DFT results

[CCSD(T)//ωB97X-D3(BJ)] gas-phase ion-pair dissociation e⁻ + AlHFCl → AlHF⁺ + Cl⁻ + e⁻ (remark: not checked against measurements): thermochemical threshold energy at 0 K = 9.29 eV
[r2SCAN+rVV10] HfO2(-111) (monoclinic, hydroxylated, terminal OH 2.3/nm², bridging OH 2.3/nm²), band of the antisymmetric Hf-O stretch of O bonded to three Hf (mixed with the skeletal bend at Hf bonded to seven O; one mode per cell) at the reacting site after the step O-H* + HfI4 → O-HfI3* + HI, simulation cell of 1.3 nm² (remark: such values missed their lab check in r2SCAN+rVV10; the product may have lower forms): harmonic wavenumber = 672 cm-1, harmonic wavenumber with D in place of H = 665 cm-1
[r2SCAN] platinum dialuminide [Fm-3m], Cl dopant on a Pt site (remark: not checked against measurements): formation energy relative to that of Cl's most stable site (extreme Pt-rich limit, where a native defect costs no energy) = 0.00 eV, formation energy relative to that of Cl's most stable site (extreme Al-rich limit, where a native defect costs no energy) = 0.00 eV, formation energy relative to that of Cl's most stable site (chemical potentials midway between their two extremes) = 0.00 eV
[transition-state theory on optB88-vdW//r2SCAN+rVV10] TiN(111) ending in a complete oxygen layer at the would-be nitrogen sites, with every third O atom bonded to H, reaction O-H* + AlMe3 → O-AlMe2* + CH4 (AlMe3 = trimethylaluminium), 0.93 nm² periodic slab, gas held at 10 Pa (remark: r2SCAN+rVV10 missed its lab check on sticking probabilities): log10 of the net rate per site in s⁻¹, ignoring competing reactions (150 °C) = 4.5, log10 of the net rate per site in s⁻¹, ignoring competing reactions (250 °C) = 4.4, log10 of the net rate per site in s⁻¹, ignoring competing reactions (350 °C) = 4.4, log10 of the net rate per site in s⁻¹, ignoring competing reactions (450 °C) = 4.4
[ωB97M-V//ωB97X-D3(BJ)] GeCl3 + Br⁺ dissociation channel of isolated GeCl3Br⁺ (remark: not checked against measurements): dissociation energy at 0 K = 3.99 eV
[r2SCAN] lithium tantalate [R3c], LiNbO3-type, uniaxial tension along [10-11], other stress components relaxed: stiffness of the softest long-wavelength acoustic wave (at 10% tensile strain) = -0.5 GPa, stiffness of the softest long-wavelength acoustic wave (at 12.5% tensile strain) = -1.1 GPa
[HSE06 on r2SCAN geometries] a-InGaZnO (In:Ga:Zn = 3:1:1), O atom (bonded to 2 In and 2 Zn; 3.28 Å from the defect) at an O vacancy (charge 0; the missing O was bonded to 3 In and 1 Ga; nearest metals In at 1.7 Å, Ga at 1.7 Å, In at 2.6 Å, In at 2.8 Å and In at 3.5 Å) (remark: such values missed their lab check; a learned potential made the glass): quadrupole coupling C_Q of ¹⁷O = 2.64 MHz
[r2SCAN-D4/SMD//B3LYP-D4] aqueous cleavage of the Si-C bond of Si(OH)3-CH2SiH3 (a cluster model of SiC or SiCO) by F⁻ with NH4⁺, extra explicit H2O: 3, etchant: 1 mol/L, preassociated, mechanism: associative (remark: this method missed its lab check): Gibbs energy of the reactant complex relative to the separated reactants (25 °C) = 6.8 kJ/mol, Gibbs energy of the first transition state relative to the separated reactants (Si-F forms, 25 °C) = 49.9 kJ/mol, Gibbs energy of the intermediate relative to the separated reactants (adduct, 25 °C) = 34.6 kJ/mol, Gibbs energy of the second transition state relative to the separated reactants (Si-C breaks and H transfer, 25 °C) = 127.8 kJ/mol, Gibbs energy of the product complex relative to the separated reactants (25 °C) = -68.2 kJ/mol
[r2SCAN] a-InGaZnO (In:Ga:Zn = 2:2:1), O atom (bonded to 2 In and 1 Ga; 3.41 Å from the defect) at interstitial H (charge -1; as a hydroxyl; nearest metals In at 2.6 Å, In at 2.8 Å, In at 2.9 Å, Ga at 3.0 Å and In at 3.1 Å) (remark: not checked against measurements; a learned potential made the glass; the structure isn't a minimum in HSE06; metals trap two of the electrons, and in HSE06 such forms are almost never as stable as charge +1; includes a lasting rearrangement of the glass; without the cell's charged background, about 0.2 eV higher per unit of positive charge; with the core hole its sign may differ): initial-state O 1s binding-energy shift (relative to its element's mean in the defect-free film) = 0.08 eV, initial-state O 1s binding-energy shift (relative to the same atom without the defect) = 0.36 eV
[DD-PBE0 on HSE06 geometries] silicon, interstitial Ru, charge: +1 e, spin state: S = 1/2, approximate point group: -42m (D2d): net spin on all the Ru atoms = 0.48 electrons, net spin on all the Si atoms = 0.52 electrons
[B2GP-PLYP-D3(BJ)//ωB97X-D3(BJ)] the gas-phase dissociative electron attachment e⁻ + ZrCpF3 → ZrF3⁻ + Cp (remark: not checked against measurements): thermochemical threshold energy at 0 K = 3.30 eV
[RPBE-D3//r2SCAN+rVV10] SiH4 on the fluorinated β-Ga2O3(010) surface carrying 2.9 terminal and 8.7 bridging F atoms per nm², associative (non-dissociative) adsorption at 0.73 nm⁻² (remark: not checked against measurements; the surface is metastable, as it has a lower form): adsorption energy (negative if bound) = -0.43 eV
[transition-state theory on rev-vdW-DF2//r2SCAN+rVV10] amorphous SiO2 with 4.1 OH/nm², reaction O-H* + HfI4 → O-HfI3* + HI at a full inhibitor layer of acetic acid (bound by AcOH + OH* → C2H3O2* + H2O; 3.4 per nm²), less one molecule per cell,, 1.45 nm² periodic slab, gas held at 10 Pa (remark: not checked against measurements; an unconfirmed saddle; one patch of a glass that a learned potential made; the slab has a lower form; with estimated vibrations): Arrhenius activation energy of the reaction from the adsorbed state (250 °C) = 0.48 eV, log10 of the rate constant of the reaction from the adsorbed state in s⁻¹ (250 °C) = 8.5, log10 of the reverse rate constant in s⁻¹ (250 °C) = 9.0, log10 of the reaction probability per collision (250 °C) = 0.0
[PBE0-D3(BJ)/SMD//B3LYP-D4] the aqueous cleavage of the Si-O bond of Si(OH)3-OSi(OH)3 (a cluster model of SiO2) by water, 4 further explicit waters, in pure water, associative path (remark: this method missed its lab check; in ωB97M-V/SMD it lies below a neighboring minimum, so is no barrier from that side): Gibbs energy of the first transition state relative to the separated reactants (Si-O forms and 2 H transfers, 25 °C) = 67.1 kJ/mol, Gibbs energy of the second transition state relative to the separated reactants (Si-O breaks and H transfer, 25 °C) = 69.8 kJ/mol
[harmonic transition-state theory on rev-vdW-DF2] BH2Cl* → BH2* + Cl* on Mo(110) (remark: this method missed its lab check on barriers; the saddle has no imaginary mode on a rigid slab): log10 of the forward rate constant in s⁻¹ (200 °C) = 11.5, log10 of the forward rate constant in s⁻¹ (300 °C) = 11.8, log10 of the forward rate constant in s⁻¹ (400 °C) = 12.0, log10 of the backward rate constant in s⁻¹ (300 °C, per site at unit coverages) = 3.0, log10 of the reaction probability per collision from the gas (300 °C) = 0.0
[r2SCAN+rVV10] bare Ir(111), surface Ir atom (bonded to 9 Ir, and to F of the adsorbate; level with the adsorbate-free surface's top heavy atom; one of 3 alike) beside the adsorbed product of the step MoF6 → MoF5* + F*, coverage 0.98 per nm² (remark: the product may have lower forms): shortest bond length Ir-Ir = 2.67 Å, longest bond length Ir-Ir = 2.74 Å, bond length Ir-F (to the adsorbate) = 2.10 Å
[PBE0-D3(BJ)//ωB97X-D3(BJ)] gaseous GeMe2(tBu), name: (tert-butyl)dimethylgermanium (remark: not checked against measurements): vertical ionization energy = 7.03 eV, adiabatic ionization energy = 6.10 eV, vertical electron affinity = 0.54 eV, adiabatic electron affinity = 1.21 eV, anion vertical detachment energy = 1.70 eV
[rev-vdW-DF2//r2SCAN+rVV10] Al(NMe2)3 adsorbed on amorphous Al2O3 with 7.2 OH per nm², coverage 0.90 per nm², reacted: AlC6H19N3 (with H from the surface, on Al and O) (remark: not checked against measurements; one small patch, and a learned potential made the glass; counts from the monomer, though the vapour can be largely dimers; the surface is metastable, as it has a lower form; other products may be lower): reactive adsorption energy from the gas (negative if exothermic) = -3.03 eV
[PBEsol] zinc-blende SiGe [F-43m], interstitial Na, an ordered alloy, in the lowest form on its migration path (remark: not checked against measurements): relaxation volume (charge +1, Fermi level at the valence band top) = 16.4 Å³, relaxation volume (charge +1, Fermi level at the conduction band bottom) = 13.3 Å³
[r2SCAN+rVV10] AlMe2Cl on clean Ni(111), coverage 1.20 per nm², reacted: split into AlCH3Cl (on Ni) and CH3 (on Ni), 1 Al-C bond opened: net Bader charge on the adsorbate's original atoms = 0.34 e, work function change on adsorption = -0.34 eV, magnitude of the adsorbate's Hirshfeld spin moment = 0.04 μB
[r2SCAN] LiF [Fm-3m], (110) surface, 15.5 Å slab, with a stepped cut in a cell of 3.99 × 5.64 Å (remark: may be a surface state): depth of the highest filled level below the vacuum level = 8.07 eV
[ωB97M-V//PBE0-D3(BJ)] gas-phase reaction SnF(OH)3 → SnF(OH)2 + OH (remark: not checked against measurements): bond dissociation enthalpy at 298 K = 362.7 kJ/mol, Gibbs energy of reaction at 298 K and 1 bar = 319 kJ/mol, Gibbs energy of reaction at 500 K and 1 bar = 289 kJ/mol, Gibbs energy of reaction at 700 K and 1 bar = 260 kJ/mol
[rev-vdW-DF2] HCOOH* → CHOH* + O* on Co(0001) (remark: not checked against measurements): reaction energy (each species adsorbed separately) = -0.18 eV
[RPBE ΔSCF on r2SCAN+rVV10 geometries] bare NiAl(110), C atom (in CH3; bonded to 3 H, and to Al and 2 Ni of the surface) of reacted InMe3 (split into C2H6In (on Al and Ni) and CH3 (on Al and Ni)), coverage 1.08 per nm² (remark: not checked against measurements; other products may be lower): core-level C 1s binding-energy shift (relative to C bonded to 3 H and In in gaseous InMe3, after adding the adsorbate-free surface's work function) = -0.63 eV
[HSE06] peroxide defect formed by hole self-trapping (charge state +2) in a-InGaZnO4 (cooling rate 3 K/ps), Fermi level at the conduction band minimum, against the perfect film (remark: a learned potential made the glass; not checked against measurements, and a related check on crystals missed): standard deviation over sites at the top of the valence band of the formation energy (charge +2) = 0.33 eV
[RPBE on r2SCAN geometries] niobium disilicide [P6_222], 1/3[11-20](0001) slip, interplanar spacing 2.19 Å at the slip plane (remark: not checked against measurements): unstable stacking fault energy (relaxed only along the normal) = 1949 mJ/m²
[PBEsol on r2SCAN geometries] P substituted at the W position in non-crystalline WN, mean of the per-site values (remark: not checked against measurements; a learned potential made the glass; some hops don't start from their lowest state; only 2 sites gave a value; sites were chosen for an easy hop of the host's atom): binding energy to a neighbouring W vacancy (positive if they attract) = 0.24 eV, activation energy of the vacancy hop relative to W's own (barrier difference less binding) = -1.32 eV
[r2SCAN+rVV10 on rev-vdW-DF2 geometries] one Mo atom on a perfect, vacancy-free 1H-NbS2 ML sheet (freestanding) (remark: this method missed its lab check; noisy, as this method makes the sheet falsely magnetic): binding energy (at its deepest site, against the free atom, positive if bound) = 4.38 eV, energy relative to the free atom (at the transition state for passing through) = -1.98 eV
[harmonic transition-state theory on rev-vdW-DF2] dissociation of adsorbed SiBr3Cl into adsorbed SiBr3 and Cl on Si/Ti-terminated C54 TiSi2(131) (a < b < c setting) (remark: this method missed its lab check on barriers; it probably has a faster way to split; only an estimate, as no saddle converged; a reactant or product has no intact minimum): log10 of the backward rate constant in s⁻¹ (300 °C, per site at unit coverages) = -10.3
[ωB97M-V/SMD//B3LYP-D4] aqueous cleavage of the Si-O bond of Si(OH)-O at a corner of the prism Si6O9, on the edge between its two triangles, whose other corners bear H (a cluster model of SiO2) by HF, microsolvated by 3 extra waters, 1 mol/L etchant, associative route (remark: this method missed its lab check): Gibbs energy of the product complex relative to the separated reactants (25 °C) = 11.1 kJ/mol
[PBEsol] ZrO2:Mg (Pca2₁, 3.12% cation-site substitution, 1.56% of O sites vacant for charge balance), (001) epitaxial film, biaxial strain of -3%, alloy modelled by one Zr31MgO63 SQS, spatially uniform switching by oxygen transit through the metal planes, via Pbcm (remark: not checked against measurements): energy of the reversed state relative to the start, with the dopants left in place = -0.1 meV per formula unit, spontaneous polarization (half the charge switched along c) = 63.6 μC/cm²
[RPBE ΔSCF on r2SCAN+rVV10 geometries] Ru(0001) (clean surface), O atom (bonded to 3 Ru of the surface; one of 3 alike) of reacted O3 (split into 3 × O (on Ru)), θ = 0.99 nm⁻² (remark: other products may be lower): core-level O 1s binding energy (from the Fermi level, calibrated to one measured line) = 530.27 eV